CrSiS3 (space group R-3, no. 148)
functional: r2SCAN+rVV10
largest local moment: 2.75 Bohr magnetons
saturation magnetic polarisation J_s: 0.00 T
energetic preference for ferromagnetism over the lowest-lying alternative ordering: -34 meV per magnetic atom

Ir3YB2 (space group P6/mmm, no. 191)
functional: r2SCAN meta-GGA
modulus of rigidity (G): 134 GPa
Young's modulus: 344 GPa

Hf2ZnC (space group Cmcm)
functional: the Boltzmann equation for a metal (r2SCAN, scaled by Ziman's formula, with PBEsol's spin-orbit correction)
ρ_ph(77 K) from Ziman's formula (r2SCAN, with any SOC correction): 5.23 uOhm cm

tin hexaselenohypodiphosphate (space group Pc, no. 7), (10-3)-oriented surface
functional: r2SCAN+rVV10
surface energy: 0.31 J m⁻²

Pd2LaSi (space group Cmcm, no. 63)
functional: r2SCAN meta-GGA
total magnetic moment per atom: 0.00 Bohr magnetons per atom

FeSc3C4 (space group Immm, no. 71)
functional: r2SCAN, for the best-conducting or the mean polarisation
remark: above a zero of ε1 at 0.47 eV that is too damped to count
lowest plasmon energy for the electric field along the most conductive direction or averaged over directions: 21.63 eV

Sc2NaS3 (space group P6_3/mmc, no. 194)
functional: r2SCAN meta-GGA
ρ: 2.99 g/cm³
formation energy ΔE_cp relative to the most competing phases: 15 meV per atom
crystal binding energy relative to isolated atoms: 5.04 eV atom⁻¹
N(E_F): 0.28 per eV per atom

TiDyO3Cl (space group C2/m, no. 12)
functional: r2SCAN+rVV10
modulus of rigidity (G): 46 GPa
Young's modulus: 120 GPa

Cd3SeS2 (space group Imm2, no. 44)
functional: r2SCAN meta-GGA
modulus of rigidity (G): 16 GPa
Young's modulus: 45 GPa

Fe5Pd7 (space group P4/mmm)
functional: r2SCAN meta-GGA
heat of formation: -0.13 eV atom⁻¹

Cr2Ta2C3 (space group C2/m, no. 12), (001)-oriented surface
functional: r2SCAN meta-GGA
surface energy: 2.08 J m⁻²

Al3Zr5N (space group P6_3/mcm, no. 193), (11-22)-oriented surface
functional: r2SCAN meta-GGA
work function: 3.57 eV